DFT results

* Cu₃K₂RbSb₂ (R3̄m): GGA-PBEsol directionally averaged hole effective mass (harmonic mean) 0.573 m₀, G_VRH 12.16 GPa, E_VRH 30.89 GPa, elastic stiffness c11 37.75 GPa, elastic stiffness c12 13.79 GPa
* C₇H₄BrNS (P2₁): rVV10 (remark: doubtful) directionally averaged hole effective mass (harmonic mean) 3.582 m₀
* F₆InIr (R3̄): mBEEF (remark: doubtful) directionally averaged hole effective mass (harmonic mean) 7.324 m₀
* MgO₃Ti (Cmcm), in the MgSiO₃ lattice: r²SCAN directionally averaged hole effective mass (harmonic mean) 0.749 m₀, G_VRH 142.1 GPa, E_VRH 379.2 GPa, VRH Poisson's ratio 0.335, longitudinal wave velocity of the polycrystalline aggregate 10.77 km s⁻¹; vs expt.: unstrained MgO3Ti (ilmenite structure, R-3): longitudinal speed of sound 8.38 km/s (polycrystal)
* NaO₂Ta (P6₃/mmc): r²SCAN directionally averaged hole effective mass (harmonic mean) 0.661 m₀
* La₂LuO₆Y (P3̄m1): LDA (remark: doubtful) directionally averaged hole effective mass (harmonic mean) 3.999 m₀
* Ag₃CuS₈Si₂Zn₂ (P1), -1% uniaxial deformation along [010]: GGA-PBEsol directionally averaged hole effective mass (harmonic mean) 0.684 m₀, strain-induced change in total energy 0.441 meV atom⁻¹, stress along the uniaxial loading direction (positive for tension) -0.669 GPa
* Pb5S2I6 (C2/m): r²SCAN+rVV10 directionally averaged hole effective mass (harmonic mean) 0.785 m₀
* CSe₂ (P4₂/mnm), under 2 GPa pressure: rVV10 (remark: doubtful) directionally averaged hole effective mass (harmonic mean) 0.578 m₀
* AgBr₇K₂ (I4/mmm): WC (remark: doubtful) directionally averaged hole effective mass (harmonic mean) 0.468 m₀
* N₂OTaY (P4mm), under 10 GPa pressure: HLE17 directionally averaged hole effective mass (harmonic mean) 0.478 m₀
* C₄H₈N₃O₄As (P1), under 1 GPa pressure: rVV10 (remark: doubtful) directionally averaged hole effective mass (harmonic mean) 4.420 m₀
* CCl₄ (Fdd2): rev-vdW-DF2 directionally averaged hole effective mass (harmonic mean) 3.907 m₀
* LiFeO3 (R-3): SOGGA directionally averaged hole effective mass (harmonic mean) 2.679 m₀, highest spin magnetic moment among all atomic sites 2.131 Bohr magnetons
* AgAlCdTe₃ (Cm), +1.6% (001) biaxial strain: r²SCAN (remark: doubtful) directionally averaged hole effective mass (harmonic mean) 0.270 m₀
* Na₂SeSnTe (P2₁/m): BLYP (remark: doubtful) directionally averaged hole effective mass (harmonic mean) 0.400 m₀
* F₆HfInNa (P312), (101̄0) in-plane biaxial strain of +3%, no out-of-plane cell relaxation: HSE06 (remark: doubtful) directionally averaged hole effective mass (harmonic mean) 2.063 m₀
* KNaTa2O6 (Amm2): r²SCAN+rVV10 (remark: doubtful) directionally averaged hole effective mass (harmonic mean) 1.470 m₀
* La₂NbO₈Ta (P2), under +1.5% shear between [100] and [010]: GGA-PBEsol directionally averaged hole effective mass (harmonic mean) 1.880 m₀, strain-induced change in total energy 0.569 meV atom⁻¹, τ_shear 0.899 GPa
* MoO₆W, 2D sheet, -0.8% in-plane biaxial strain: GGA-PBEsol directionally averaged hole effective mass (harmonic mean) 1.187 m₀, strain-induced change in total energy 2.180 meV atom⁻¹, mean normal membrane stress (tension positive) -1.877 N/m
* nitronium nitrate (N₂O₅), under 1 GPa pressure: rev-vdW-DF2 directionally averaged hole effective mass (harmonic mean) 2.943 m₀
* Co₄P₄SSe₃ (R3): r²SCAN directionally averaged hole effective mass (harmonic mean) 0.424 m₀
* Ac₄GeI₄Si (P2/m), +2.4% (001) biaxial strain: rev-vdW-DF2 (remark: doubtful) directionally averaged hole effective mass (harmonic mean) 0.506 m₀
* CdCl₆CsY (P312), in the CsScCdCl₆ lattice: GGA-PBEsol (remark: doubtful) directionally averaged hole effective mass (harmonic mean) 4.224 m₀